Rh substituting for Si in 3C-SiC (3C polytype, charge 0, spin 1/2, about C3v symmetry, nucleus: C with 3 Si at 1.86 Å and 1 Rh at 2.03 Å, 2.03 Å from the atom with the most spin) was studied in r2SCAN on HSE06 geometries (remark: in a test radical the isotropic part was over 25% off the all-electron value), where its isotropic ¹³C hyperfine coupling a equals 26.7 MHz and its axial ¹³C hyperfine coupling b (A∥ = a + 2b) equals 16.5 MHz.
Within DFT-HSE06, the B-C pair (B_C–Cᵢ) in diamond (C) (charge 0, spin 1/2, about Cs symmetry, nucleus: C with 2 C at 1.25 to 1.35 Å and 1 B at 1.54 Å, part of the defect and with the most spin) is found to have an isotropic ¹³C hyperfine coupling a of 96.2 MHz, an axial ¹³C hyperfine coupling b (A∥ = a + 2b) of 78.4 MHz, a net spin on the atom (in its Voronoi cell) of 0.660 electrons, a net s spin on the atom (in its PAW sphere) of 0.027 electrons and a net p spin on the atom (in its PAW sphere) of 0.436 electrons.
Within DFT-HSE06, C on N's site next to Ga on Al's site in wurtzite AlN (P63mc) (charge +1, spin 1, about C1 symmetry, nucleus: C with 3 Al at 1.98 to 2.15 Å and 1 Ga at 2.00 Å, part of the defect and with the most spin) is found to have an isotropic ¹³C hyperfine coupling a of 19.4 MHz, an axial ¹³C hyperfine coupling b (A∥ = a + 2b) of -28.9 MHz, a net spin on the atom (in its Voronoi cell) of 1.220 electrons, a net s spin on the atom (in its PAW sphere) of 0.028 electrons and a net p spin on the atom (in its PAW sphere) of 0.636 electrons.